Computed values

| Formula | Space group | Case | measured | Functional | Remark | Result |
|---|---|---|---|---|---|---|
| Pt₂ZnGe₂ | P-3m1, trigonal | - | - | PET-OMat-S (machine-learned potential) | - | formation energy from the elements -0.36 eV per atom |
| Cr₃Ge | Fm-3m, cubic | +0.5% (111) biaxial strain | - | r2SCAN | - | direction-averaged in-plane stress σ_ip (positive for tension) 1.140 GPa |
| Ni₂Ag₂Sn₃ | Amm2, orthorhombic | - | - | PET-OMat-S (machine-learned potential) | - | mean atomic volume 19.5 Å3/atom |
| FeNi₉Li₂ | P4/mmm, tetragonal | - | - | PBEsol | - | formation energy from the elements 0.00 eV per atom |
| ZnNi₅ | P6/mmm, hexagonal | - | - | r2SCAN | - | D(E) averaged from about 0.2 eV below to about 0.2 eV above E_F 0.975 states/eV per atom; spin polarisation of the electronic states near the Fermi level -67.04 %; largest local spin magnetic moment μ_spin 0.712 μB; ΔE relative to Cmmm 247.6 meV atom⁻¹ |
| HfMo₃V₂N₆ | P3m1, trigonal | - | - | AM05 | - | D(E) averaged from about 0.4 eV below to about 0.4 eV above E_F 0.439 states/eV per atom |
| Sr₃ScPt₄ | P4/mmm, tetragonal | - | - | SevenNet-0 (machine-learned potential) | - | incompressibility 58 GPa |
| Zr₂PtNi₃In₂ | P-4m2, tetragonal | - | - | WC | - | formation energy from the elements -0.53 eV per atom |
| rhombohedral V₂O₃ | - | +0.5% (11-20) biaxial strain | unstrained V2O3 (corundum, R-3c): density 4.87 g/cm³ (given as specific gravity); unstrained V2O3 (karelianite, R-3c): a = 4.99, c = 13.98 Å | r2SCAN | - | unit cell dimension a 4.991 Å; unit-cell parameter c 14.11 Å; theoretical density 4.938 g/cm³; average distance from each atom to its closest neighbor 1.968 Å; minimum first-shell distance around V 1.967 Å; distance from V to its farthest first-shell neighbor 2.074 Å |
| Cs2FeSe2O6 | R-3m | - | - | PBEsol+DMFT | - | long-time d-shell moment in the paramagnet (maximum over sites) 3.865 μB; highest instantaneous on-site magnetic moment of the d electrons 3.885 μB |
| CoNiAl2 | Amm2 | - | - | r2SCAN | - | D(E) averaged from about 0.2 eV below to about 0.2 eV above E_F 0.425 states/eV per atom; average electron speed at the Fermi level 4.485 10⁵ m/s |
| Fe₇Al | I4/mmm, tetragonal | +1.2% (001) biaxial strain | - | MACE-MPA-0 (machine-learned potential) | - | mean atomic volume 12.0 Å3/atom |
| Zr₂IrPt₃Si₄ | P-4m2, tetragonal | - | - | SG4 | - | mean atomic volume 15.7 Å3/atom |
| InGa₆P₄Sb₃ | Cm, monoclinic | - | - | PBEsol | - | formation energy from the elements -0.20 eV per atom |
| Sc₄ZrFe₅ | P4/mmm, tetragonal | pressurized to 6 GPa | - | PBEsol+SOC | - | magnetization M 0.29 μ_B/atom |
| UFe₄Si₄ | I4/m, tetragonal | +3.6% (001) biaxial strain | - | PBEsol | not the ground state | mean atomic volume 13.6 Å3/atom |